DFT results

Task: estimate the transition-state theory on rev-vdW-DF2//r²SCAN+rVV10 (no better than guessing on published processes) result for the initial uptake of MoCl5 after the inhibitor (dimethylamino)trimethylsilane (100 Pa; a layer with a one-molecule gap in each cell wherever it stays) on bare Mo(110) versus amorphous SiO2 with 4.1 Si-CH3 per nm² (precursor at 10 Pa) (remark: this method missed its lab check on sticking probabilities; first steps on ideal surfaces, not a film's selectivity; one patch of a glass that a learned potential made; the limits are for a further step that takes 1 s or no time; the slab may have a lower form; this approach missed its lab check on selectivity; uptake on Mo(110) may be too high).
Answer: lower limit of log10 of the uptake rate on Mo(110) over that on methylated SiO2 (250 °C) 18.9, lower limit of log10 of the uptake rate on Mo(110) over that on methylated SiO2 (400 °C) 15.8, lower limit of log10 of the uptake rate on Mo(110) over that on methylated SiO2 (550 °C) 13.8, upper limit of log10 of the uptake rate on Mo(110) over that on methylated SiO2 (250 °C) 22.2, upper limit of log10 of the uptake rate on Mo(110) over that on methylated SiO2 (400 °C) 18.4 and upper limit of log10 of the uptake rate on Mo(110) over that on methylated SiO2 (550 °C) 16.0